Computed values

orthorhombic Cu2HgSnS4 (Ama2) by PET-OMat-S (machine-learned potential) => energy relative to the ordered I-42m structure 58.09 meV atom⁻¹
triclinic NaHg2GaS4 (P1) by r²SCAN (remark: doubtful: it includes the strain energy of another functional's geometry) => energy relative to the ordered I-42m structure 25.40 meV atom⁻¹
orthorhombic SnCu3O4 (Pmm2) by BEEF-vdW (remark: doubtful: it includes the strain energy of another functional's geometry) => energy relative to the ordered I-42m structure 11.76 meV atom⁻¹
orthorhombic ordered Cd0.25Hg0.75S (Pmm2) by rMS-RPBEl (remark: doubtful: it includes the strain energy of another functional's geometry) => energy relative to the ordered I-42m structure -0.238 meV atom⁻¹
tetragonal BeCu2SiS4 (I-4) by r²SCAN => energy relative to the ordered I-42m structure -34.62 meV atom⁻¹
monoclinic CuGa2Te4 (C2) by LDA (remark: doubtful: it includes the strain energy of another functional's geometry) => energy relative to the ordered I-42m structure -5.357 meV atom⁻¹
Cu2CdGeS4 (Aem2) by PBEsol => energy relative to the ordered I-42m structure 21.66 meV atom⁻¹
orthorhombic Ag2CdSnSe4 (Aem2) by SCAN+rVV10 (remark: doubtful: it includes the strain energy of another functional's geometry) => energy relative to the ordered I-42m structure 68.94 meV atom⁻¹
orthorhombic PbCd2HgSe4 (Aem2) by HSE06 => energy relative to the ordered I-42m structure 1.384 meV atom⁻¹
orthorhombic LiHg2TlTe4 (Ama2) by PBEsol => energy relative to the ordered I-42m structure 0.335 meV atom⁻¹
Ag2ZnSnS4 (C2) by HSE06 (remark: doubtful: it includes the strain energy of another functional's geometry) => energy relative to the ordered I-42m structure -20.30 meV atom⁻¹
orthorhombic ZnIn2SnP4 (Amm2) by SCAN (remark: doubtful: it includes the strain energy of another functional's geometry) => energy relative to the ordered I-42m structure 27.75 meV atom⁻¹
monoclinic MgAgZn2Se4 (C2) by HSE06 (remark: doubtful: it includes the strain energy of another functional's geometry) => energy relative to the ordered I-42m structure 0.578 meV atom⁻¹
monoclinic ordered Cd0.25Hg0.5Zn0.25S (C2) by r²SCAN => energy relative to the ordered I-42m structure -0.998 meV atom⁻¹
orthorhombic ordered CuIn0.5Ga0.5Te2 (Amm2) by HSE06 (remark: doubtful: it includes the strain energy of another functional's geometry) => energy relative to the ordered I-42m structure 8.666 meV atom⁻¹
orthorhombic ordered InAs0.25Sb0.75 (Amm2) by r²SCAN => energy relative to the ordered I-42m structure 8.269 meV atom⁻¹